{"compound": "baddeleyite (ZrO2)", "system": "Ga on the Zr site, charge -1, atom: O with 3 Zr at 2.07 to 2.13 Å, 2.7 Å from the defect", "method": "PBEsol ΔSCF on r²SCAN geometries", "remark": "such values missed their lab check", "core-level O 1s binding-energy shift (relative to the same site in the perfect crystal) [eV]": -0.71, "core-level O 1s binding-energy shift (relative to the mean over O's sites in the perfect crystal) [eV]": -0.49}
{"compound": "the Al adatom on Al/Sc-terminated L12 Al3Sc(100)", "system": "ideal cut, lowest-energy termination", "method": "DFT-r2SCAN", "remark": "not checked against measurements", "effective formation energy (against the bulk, stoichiometric crystal at 300 °C) [eV]": 1.32}
{"compound": "*HCOOH → *HCOO + *H over Rh(111)", "method": "RPBE//rev-vdW-DF2", "activation barrier from the adsorbed reactant [eV]": 0.46, "energy of the transition state relative to the gas-phase reactant [eV]": 0.38}
{"compound": "the gas-phase reaction HfEt(OMe)3 → HfH(OMe)3 + C2H4", "method": "ωB97M-V//PBE0-D3(BJ)", "remark": "not checked against measurements", "reaction enthalpy at 298 K [kJ/mol]": 114.4, "Gibbs energy of reaction at 298 K and 1 bar [kJ/mol]": 72, "Gibbs energy of reaction at 500 K and 1 bar [kJ/mol]": 42, "Gibbs energy of reaction at 700 K and 1 bar [kJ/mol]": 11}
{"compound": "H2S on θ = 0.5 ML O (threefold hollows, 2×1) on W(110)", "system": "coverage 0.88 per nm², intact", "method": "r²SCAN+rVV10", "remark": "not checked against measurements; at best metastable, as a reacted form is lower in r2SCAN+rVV10", "adsorption energy (negative if bound) [eV]": -0.76}
{"compound": "amorphous SiO2 with 4.1 OH per nm²", "system": "Si atom (in C2H6NSi; bonded to H, N and C, and to O of the surface) of the adsorbed product of the step O-SiH(NMe2)2* → O-SiH(NMeCH2)* + HNMe2 (earlier: SiH(NMe2)3 binds at O-H and loses NMe2 as HNMe2), coverage 0.69 per nm²", "method": "r²SCAN+rVV10", "remark": "one small patch, and a learned potential made the glass; the surface is metastable, as it has a lower form; the product may have lower forms", "bond length Si-H [Å]": 1.47, "bond length Si-N [Å]": 1.74, "bond length Si-C [Å]": 1.81, "bond length Si-O (to the surface) [Å]": 1.61, "height above the adsorbate-free surface's top heavy atom [Å]": 0.2}
{"compound": "gas-phase dissociative ionization e⁻ + GeMeCl3 → GeCl3⁺ + CH3 + 2 e⁻", "method": "ωB97M-V//ωB97X-D3(BJ)", "remark": "not checked against measurements", "thermochemical threshold energy at 0 K [eV]": 11.83}
{"compound": "bulk NiCl2", "space_group": "R-3m", "system": "etch reaction NiCl2(s) + 2 HCOOH(g) → Ni(HCOO)2(g) + 2 HCl(g)", "method": "rev-vdW-DF2//r²SCAN+rVV10", "remark": "only r2SCAN+rVV10 has a lab check's verdict; another spin state is close in energy", "overall reaction energy per atom removed [eV]": 2.71}
{"compound": "aqueous conversion of [Cu(C4H4NO2)(H2O)4]⁺ (square pyramidal, doublet, ligand bound by 1 amide N) to [Cu(C4H4NO2)(H2O)5]⁺ (octahedral, doublet, ligand bound by 1 amide N)", "system": "balanced by liquid water; ligand, in any protonation state: succinimidate", "method": "ωB97M-V/SMD//B3LYP-D4 with 12 explicit outer waters and a learned potential's vibrations", "remark": "not checked against measurements; unsure by about 10 kJ/mol", "standard Gibbs energy change at 25 °C [kJ/mol]": 4.0}
{"compound": "gas-phase dissociative ionization e⁻ + AlMe2(OSiMe3) → AlMe2 + OSiMe3⁺ (rearranged) + 2 e⁻", "method": "B2GP-PLYP-D3(BJ)//ωB97X-D3(BJ)", "remark": "not checked against measurements", "thermochemical threshold energy at 0 K [eV]": 11.84}
{"compound": "gas-phase reaction Sn(iPr)(NMe2)3 + HF → SnF(NMe2)3 + C3H8", "method": "transition-state theory on ωB97M(2)//PBE0-D3(BJ)", "remark": "not checked against measurements; the barrier from the reactants' complex may be much higher", "log10 of the rate per molecule in s⁻¹ under 100 Pa of the co-reactant (200 °C)": -7.9, "log10 of the rate per molecule in s⁻¹ under 100 Pa of the co-reactant (300 °C)": -6.0, "log10 of the rate per molecule in s⁻¹ under 100 Pa of the co-reactant (400 °C)": -4.7}
{"compound": "a 6-atom Co cluster on bare TiC(100)", "system": "unreacted with the surface", "method": "RPBE", "remark": "the same calculation in r2SCAN+rVV10 missed its lab check", "energy of the heaped or upright form less the flat-lying form [eV]": 0.09}
{"compound": "non-crystalline Si3N4 with 4.3 surface NH2 and 4.3 surface NH per square nanometer", "system": "RuO4 adsorbed on a full inhibitor layer of pivalic acid (bound by tBuCOOH + NH2* → C5H9O2* + NH3; 3.4 per nm²), 1.16 nm² cell", "method": "transition-state theory on r²SCAN+rVV10", "remark": "not checked against measurements; its electronic state is in doubt; one patch of a glass that a learned potential made; the slab has a lower form; with estimated vibrations", "log10 of the rate constant of molecular desorption in s⁻¹ (150 °C)": 12.6}
{"compound": "Ru2Al3", "space_group": "I4/mmm, No. 139", "system": "anti-site disordering, long-range order parameter 0.00, where 1 is ordered and 0 random", "method": "r²SCAN on PBEsol geometries", "remark": "run without spin, though such a defect may be magnetic; the lattice partly rebuilt itself on relaxing; a cell changed shape, which a film might not allow", "density of states at the Fermi level [states/(eV atom)]": 0.50, "energy above the perfect crystal [eV/atom]": 0.358}
{"compound": "gas-phase dissociative electron attachment e⁻ + ZnMe(hmds) → ZnMe + hmds⁻", "system": "hmds: bis(trimethylsilyl)amido", "method": "r²SCAN-D4//ωB97X-D3(BJ)", "remark": "not checked against measurements", "thermochemical threshold energy at 0 K [eV]": 1.42}
{"compound": "hydrogen interstitial (H_i) in amorphous Ga2O3", "system": "180-atom sample no. 8", "method": "HISS + transition-state theory with r²SCAN prefactors", "remark": "a learned potential made the glass; the activation energy is too high, to judge by measurements; the highest saddle's energy is only estimated", "activation energy of the defect's diffusivity (charge +1, 100 to 400 °C) [eV]": 1.29, "log10 of the diffusivity's Arrhenius prefactor in cm²/s (charge +1, 100 to 400 °C)": -2.0}
{"compound": "the aqueous cleavage of the Nb-O bond of NbO(OH)2-ONbO(OH)2 (a cluster model of Nb2O5) by HF with H3O⁺", "system": "3 further explicit waters, etchant at 1 mol/L, its parts already together, an alternative to the lowest path found, a path on which the metal first binds the new group", "method": "ωB97M-V/C-PCM//B3LYP-D4", "remark": "this method missed its lab check; the metal has fewer neighbors than in many solids, so may react far more easily than its film; the metal may hold too few waters; ωB97M-V's barriers on metals are below measured ones; forms with a further bridge, which can be much lower, were left out", "Gibbs energy barrier at 25 °C (largest rise from the reactants or any minimum reached first) [kJ/mol]": 72.9}
{"compound": "a-InGaZnO (In:Ga:Zn = 5:1:6)", "system": "O atom (bonded to 3 In; to 4 In without the defect; 3.26 Å from the defect) at an O vacancy (charge 0; the missing O was bonded to 3 In; nearest metals In at 1.3 Å, In at 2.2 Å, In at 3.0 Å, Zn at 3.3 Å and In at 3.3 Å)", "method": "DFT-r2SCAN", "remark": "not checked against measurements; a learned potential made the glass; includes a lasting rearrangement of the glass; with the core hole its sign may differ", "initial-state O 1s binding-energy shift (relative to its element's mean in the defect-free film) [eV]": 0.17, "initial-state O 1s binding-energy shift (relative to the same atom without the defect) [eV]": 0.16}
{"compound": "LuNiB4", "space_group": "Pbam, No. 55", "system": "r2SCAN structure, axes c < a < b", "method": "DFT-r2SCAN", "mean Fermi velocity [×10⁵ m/s]": 4.01}
{"compound": "Ru(0001)-(2×2) with 0.25 ML of O in hcp sites", "system": "C atom (bonded to 2 H, O and C; one of 4 alike) of intact adsorbed Si(OEt)4, coverage 0.99 per nm²", "method": "r²SCAN ΔSCF on r²SCAN+rVV10 geometries", "remark": "not checked against measurements", "initial-state part of the C 1s shift (relative to C bonded to 2 H, O and C in gaseous Si(OEt)4, after adding the adsorbate-free surface's work function) [eV]": 1.67}
{"compound": "H2O on clean Nb(110)", "system": "coverage 0.81 per nm², intact", "method": "vdW-DF2", "remark": "at best metastable, as a reacted form is lower in r2SCAN+rVV10", "shortest bond from adsorbate O to surface Nb [Å]": 2.57}
{"compound": "P in place of one Mo atom 3.0 Å below the Mo(100) surface", "method": "rev-vdW-DF2", "height of P above the clean surface's top atoms [Å]": -3.21, "displacement of P from the lattice site [Å]": 0.18, "distance from P to the nearest Mo [Å]": 2.62, "Bader charge of P [e]": -0.83, "largest displacement of a host atom [Å]": 0.07}
{"compound": "an isolated pair of neutral Ni and Rh atoms", "system": "lowest electronic state found, classical scattering by the repulsive part of the potential, by centre-of-mass energy", "method": "scalar-relativistic PBE0", "remark": "not checked against measurements", "momentum-transfer cross section (at 100 eV) [Å²]": 3.83, "momentum-transfer cross section (at 300 eV) [Å²]": 2.45, "momentum-transfer cross section (at 1000 eV) [Å²]": 1.39, "momentum-transfer cross section (at 3000 eV) [Å²]": 0.760}
{"compound": "wurtzite AlN with 4.17% Zn and 4.17% Sn on the cation sublattice", "system": "stress-free, one quasi-random Al44Zn2Sn2N48 cell, single domain", "method": "DFT-PBEsol", "remark": "not checked against measurements", "piezoelectric constant e33 [C/m²]": 1.55, "piezoelectric constant e31 [C/m²]": -0.63, "piezoelectric constant e15 [C/m²]": -0.36, "piezoelectric constant e31,f of a clamped film [C/m²]": -1.11}